{"formula": "freestanding Hf0.5Zr0.5O2 membrane with (101) faces and 8 cation layers, derived from the polar oIII polymorph (Pca2_1)", "case": "polar axis c, Hf and Zr in alternate planes, at +3% biaxial strain, with 1 × (OH⁻ added on the positive face and H⁺ added on the negative face) per 39 Å² cell", "xc": "r²SCAN+rVV10", "remark": "not checked against measurements", "average M–O_2c bond length on the positive polar face [Å]": 1.98, "mean Bader charge qB of μ_2-O at the surface on the positive side of the polarization [e]": -1.23, "average M–O_3c bond length on the positive polar face [Å]": 2.13, "mean Bader charge qB of μ_3-O at the surface on the positive side of the polarization [e]": -1.31, "mean metal–OH distance for OH bonded to 1 metal atom at the positive polar face [Å]": 1.94, "average QTAIM charge of OH with 1 cation neighbor at the surface with positive polarization charge [e]": -0.63}